compound & symmetry & system & theory & remark & CBM effective mass [m₀] \\
\hline
caesium hexafluorosilicate & Fm3̄m, #225 & - & DFT-PBEsol & - & 0.50 \\
Au₂NaLa₃O₆ & C2/m, #12 & - & DFT-PBEsol & doubtful & 1.12 \\
zabuyelite (lithium carbonate) & - & ε_biax = -1.5% in the (100) plane & DFT-PBE & - & 1.84 \\
TiHfPb₂O₆ & Pmm2, #25 & - & LAK & doubtful & 1.23 \\
Ag₃Na₃Tl₂Se₄ & Cm, #8 & constrained to the K₂Na₃Ag₃Se₄ lattice & DFT-PBE & doubtful & 0.58 \\
MgCdS2 & R-3m & -1.6% uniaxial strain along [11-20] & DFT-PBE & doubtful & 0.29 \\
scandium tantalate & Pnc2, #30 & - & DFT-PBEsol & - & 1.38 \\
Hf3ZrO8 & C2/m & -3% biaxial strain in the (001) plane & DFT-PBE & doubtful & 0.73 \\
MgNa₂Si₂O₆ & R3̄, #148 & - & DFT-PBE & - & 0.43 \\
SnZrHf₂O₈ & Cmmm, #65 & at p = 3 GPa & DFT-PBE & - & 0.61 \\
trigonal LN & - & ε_biax = +3% in the (112̄0) plane & DFT-PBEsol & - & 1.11 \\
NbBiLi₂O₆ & R3, #146 & - & DFT-PBE & - & 0.78 \\
SnSi₁₁ & Cm, #8 & - & RPBE & doubtful: the gap is so narrow that the bands may be inverted & 0.29 \\
HfZrGe2O8 & C222 & - & DFT-r2SCAN & - & 0.55 \\
Sc2GaN3 & P-3m1 & +2.4% biaxial strain in the (0001) plane & DFT-PBEsol & - & 0.40 \\
NbLi₇O₆ & R3, #146 & ε_biax = +2% in the (0001) plane & DFT-PBEsol & doubtful & 2.56 \\